First-principles data

r²SCAN+SOC predicts that the CaScTiPt2(100) surface (I-4m2, tetragonal) (t_film = 13.1 Å) has a work function φ of 3.39 eV.
WC predicts that a neutral La monovacancy in double perovskite LiLa2SbO6 (40-atom cell, μ_i = μ_i(pure element)) (remark: doubtful: it includes the strain energy of another functional's geometry) has a ΔE_f of 13.67 eV.
MS-PBEl gives HfNiP (P6_3/mmc, hexagonal) a density of states within about 0.2 eV of the Fermi energy of 0.497 states/eV per atom.
HSE06 predicts that the (0001) surface of PdNi2Sn4 (R-3m) (8.9 Å film) (remark: doubtful: it includes the strain energy of another functional's geometry) has a γ_surf of 0.96 J/m².
LDA predicts that Zr4HfTaMo2C8 (C2/m, monoclinic) has a density of states within about 0.4 eV of the Fermi energy of 0.346 states/eV per atom.
AK13 gives Ni4ZnO5 (C2/m, monoclinic) (remark: not the ground state) a largest local spin magnetic moment μ_spin of 1.677 μ_B.
PBEsol predicts that a neutral S monovacancy (next to 1 Hf and 2 Zr) in a sheet of ordered Hf0.5Zr0.5S2 (24-site supercell) has a work function φ of 5.02 eV.
r²SCAN+rVV10 gives the (100) surface of CaRhGa3 (I4mm) (8.4 Å film) a γ_surf of 1.18 J/m².
HSEsol gives Ra2TeH2 (I4/mmm, tetragonal) a theoretical lowest direct band-gap energy E_dir of 2.438 eV.
vdW-DF2 gives a two-dimensional (2D) nanosheet of Li2ReBr6 (P-31m, trigonal) (2-layer-thick film) (remark: not the ground state) a CBM depth below vacuum of 5.77 eV.
PBEsol predicts that a neutral N interstitial in NbCo9Al2 (P4/mmm, tetragonal) (48-atom cell, μ_i = μ_i(pure element)) has a ΔE_f of -1.54 eV.
r2SCAN predicts that neutral Au on the Se site (next to 2 Cr and 1 Se) in CrAuSe4 (P2/m, monoclinic) (24-site supercell) has an avg. 1NN radial relaxation around the defect (+ outward, − inward) of -0.014 Å and a maximum atomic displacement in the host lattice of 0.207 Å.
vdW-DF-C09 predicts that gallium orthovanadate (Cmcm, orthorhombic) has a theoretical lowest direct band-gap energy E_dir of 3.381 eV.
r2SCAN gives the BaPdZn2(001) surface (Cmcm, orthorhombic) (t_film = 15.1 Å) a density of states within about 0.2 eV of the Fermi energy of 0.494 states/eV per atom.
r2SCAN gives a Ru dopant on an Ir site in NaBaIrH6 (F-43m, cubic) (1-in-4 replacement) a total spin moment per cell of 1 μ_B and a largest local spin magnetic moment μ_spin of 0.924 μ_B.
r²SCAN+D3(BJ)-ATM predicts that the K2VBr6(001) surface (C2/m, monoclinic) (t_film = 11.8 Å) has a CBM depth below vacuum of 5.53 eV.